Calculated properties

r2SCAN+rVV10 run on orthorhombic ScInSe3 (Cmc21, no. 36), (010) facet finished: ionisation energy = 6.29 eV